Al in Fm-3m, (111) cleavage through a layer of interstitial N, 3.63 N atoms/nm² (1 per 4 primitive surface cells), charge-neutral supercell, cleaved between atomic layers 2.30 Å apart
functional: r²SCAN+rVV10 on r²SCAN geometries
remark: not checked against measurements
relaxed ΔW_sep per N atom (bulk-to-surface E_seg, negative if embrittling): -0.44 eV
change in relaxed work of separation ΔW_sep/W_sep,0 relative to the pure crystal: -11.7 %
relaxed cleavage energy (sum over both faces): 1.946 J/m2